Compound & Symmetry & Method & Result \\
\hline
antifluorite Rb$_{2}$O & - & HSE06 hybrid DFT & calculated smallest direct gap 3.50 eV \\
K$_{2}$AuBi & Cmcm & r2SCAN with spin-orbit coupling & VBM spin splitting (r2SCAN) 0.000 meV; Rashba parameter at the VBM (r2SCAN) 0.00 eV Å; spin splitting at the bottom of the conduction band with the r2SCAN meta-GGA 0.000 meV; Rashba parameter at the conduction band minimum (r2SCAN) 0.00 eV Å; valley splitting Δ$_{v}$ of the valence band edge at the r²SCAN level 0.000 meV \\